First-principles data

[LAK] In2Al3P4Sb [R3m], (11-20) surface, 8.2 Å film (remark: doubtful: it includes the strain energy of another functional's geometry): surface energy per unit area = 0.71 J/m²
[BEEF-vdW] Y6GaBi2 [P-62m, no. 189], neutral Ga interstitial (Ga_i), 27-atom cell: DOS within ~0.4 eV of E_F = 1.083 states/eV per atom
[DFT (r2SCAN)] Sc2TiVO6 [R3, no. 146], Hf on the Sc site (Hf_Sc) (site 2 of 2), 12.5% Hf (remark: not the ground state): lattice parameter along the a axis = 5.218 Å, lattice constant c = 14.08 Å, doped-site bond distance d_avg, averaged over the 6 nearest neighbours = 2.101 Å, relative change in mean atomic volume = 0.925 %
[DFT (PBEsol)] CePd2Al2 [Cmme, no. 67]: highest spin magnetic moment among all atomic sites = 0.447 μ_B, DOS within ~0.4 eV of E_F = 2.039 states/eV per atom, spin polarization near the Fermi level = 38.52 %
[OFR2] La2Ni4P3 [I-4m2, no. 119]: DOS within ~0.4 eV of E_F = 0.403 states/eV per atom
[hybrid DFT (HSE06)] SrScAgTe3 [Cmcm, no. 63]: median optical transition energy = 4.483 eV
[DFT (PBEsol)] Sc4PN3 [Pm-3m, no. 221]: polycrystalline shear modulus in the Voigt-Reuss-Hill approximation = 121.9 GPa, Young's modulus E in the Hill approximation = 292.0 GPa, maximum zone-centre phonon frequency ω_max of the modelled cell = 549.0 1/cm, isotropic Poisson ratio (VRH) = 0.198, polycrystalline P-wave velocity = 8.957 km/s, isotropic aggregate V_S = 5.498 km/s
[r²SCAN+SOC] BaCuBiTe3(010) surface [P2_1/m, no. 11], 8.8 Å film (remark: doubtful: it includes the strain energy of another functional's geometry): surface energy per unit area = 0.31 J/m²
[WC] perovskite YTiO3, W on the Ti site (W_Ti), 1 in 8: net magnetic moment of the simulation cell (spin only) = 8.036 μ_B
[r²SCAN+rVV10] VW2 [I4/mmm, no. 139], Ti on the vanadium site (Ti_V), 1 in 9: ΔE_sub = 0.34 eV
[hybrid DFT (HSE06)] TiVMoCo [F-43m], (110) surface, 6.3 Å film: computed bandgap = 0.00 eV
[HSE12s] ordered In0.8Ga0.2Te(010) surface [Immm, no. 71], 12.3 Å film: computed bandgap = 0.00 eV
[HISS] Cu2Al, (001)-oriented film, about 11 Å thick, with In for the outermost Al: computed bandgap = 0.00 eV
[rev-vdW-DF2] MgMo2Si2 [P4/mbm, no. 127]: DOS within ~0.2 eV of E_F = 0.229 states/eV per atom
[DFT (r2SCAN)] In3Ga4P3As4 [Cm, no. 8], Se on the P site (Se_P) (site 2 of 3), 1 in 9 (remark: doubtful): ΔE_sub = 0.17 eV
[r²SCAN+SOC] Pt5InBi [P4/mmm], Sn substituting for Bi, 1 in 4: DOS within ~0.4 eV of E_F = 0.383 states/eV per atom